Calculated properties

DFT (r2SCAN) predicts that the (11-20) surface plane of magnesium gallium sulfide (Mg3Ga2S6) in R3, #146 (outermost layer Ga2S3, subsurface S, from the bulk band edges) has an ionization potential (IP) of 6.6 eV.
hybrid DFT (HSE06) predicts that the (11-1) surface of C2H4O6P2Sn2 in P21/c (ending in Sn (out of SnC) over O, O, half a plane of O, P, HO, Sn, H, H2PO2, C (out of SnC) and C, from the bulk band edges) has an ionization potential (IP) of 6.8 eV.